First-principles data

Q: What does DFT-PBEsol give for orthorhombic Ga₃In₂P₃Te₂Se (Pmm2, orthorhombic)?
A: The transverse speed of sound in a polycrystal is 2.367 km/s and the elastic Debye temperature is 267.2 K.

Task: estimate the DFT-HSE06 result for Hf2NbV5S12 (P1) (+1.2% biaxial strain in the (001) plane) (remark: without LO-TO splitting).
Answer: top optical phonon 430 cm-1

Q: What does WC give for tetragonal W₃As₄ (I4/mmm, tetragonal)?
A: The density of states within about 0.2 eV of the Fermi level is 0.557 states/eV per atom.

Q: What does GFN1-xTB (tight binding) give for trigonal ordered AlP₀.₇₅As₀.₂₅ (P3m1, trigonal)?
A: The elastic constant C44 is 28.54 GPa, the Poisson's ratio (Hill average) is 0.284, the Vickers hardness (empirical estimate) is 5.258 GPa, the longitudinal speed of sound in a polycrystal is 6.580 km/s, the transverse speed of sound in a polycrystal is 3.613 km/s and the elastic Debye temperature is 431.5 K.

Q: What does PET-OMAD-S (machine-learned potential) give for C15 Cr₂Ta (+2% strain along [111], no Poisson relaxation)?
A: The energy relative to the unstrained cell is 3.883 meV/atom and the uniaxial stress, positive in tension is 4.600 GPa.

Q: What does DFT-PBEsol give for monoclinic Zn₃SnSe₂STe (Cm, monoclinic)?
A: The lowest optical phonon at the zone centre (negative if imaginary) is 58.45 cm⁻¹, the mean electronic relative permittivity is 10.11 and the long-wavelength refractive index (mean over directions) is 3.180.

Q: What does DFT-PBEsol give for tetragonal Rh₂LaB₂O (I4/mmm, tetragonal)?
A: The volume is 12.4 Å³/atom.

Q: What does DFT-HSE06 give for trigonal In₃AuPd₂ (P3̄m1, trigonal)?
A: The volume is 18.3 Å³/atom.

Task: estimate the DFT-r2SCAN result for monoclinic Co₃Fe₆Si₂Ge (C2/m, monoclinic).
Answer: density 7.644 g/cm³, mean distance to the nearest neighbour 2.483 Å, lattice constant a 8.982 Å, lattice constant b 4.983 Å, lattice constant c 6.227 Å and β of the conventional cell 92.98 °

Q: What does DFT-r2SCAN give for In3BN2As2 (Cm)?
A: The density of states within about 0.2 eV of the Fermi level is 0.089 states/eV per atom.

Q: What does DFT-HSE06 give for carobbiite (KF) (-1.6% equibiaxial strain in (111))?
A: The theoretical smallest direct gap is 8.172 eV, the energy relative to the unstrained cell is 1.951 meV/atom and the mean in-plane stress, positive in tension is -0.888 GPa.
Measurements on unstrained KF (Fm-3m) find a band gap of 11.0 eV.

Task: estimate the DFT-r2SCAN result for hexagonal Sc₂AsBi (P6₃/mmc, hexagonal) (pressurized to 1.5 GPa).
Answer: volume 23.3 Å³/atom

Task: estimate the MACE-MPA-0 (machine-learned potential) result for orthorhombic SiSe₂ (Fdd2, orthorhombic).
Answer: lowest optical phonon at the zone centre (negative if imaginary) 23.94 cm⁻¹

Task: estimate the vdW-DF3-opt1 result for TiSn2S4Se2 (P-3m1).
Answer: energy of formation -0.73 eV/atom

Q: What does WC give for Ti6GaSi (P-6m2) (remark: doubtful: it includes the strain energy of another functional's geometry)?
A: The energy of formation is -0.42 eV/atom.

Q: What does DFT-PBEsol give for trigonal In₃P₂As (P3m1, trigonal) (remark: without LO-TO splitting)?
A: The top optical phonon is 321 cm-1.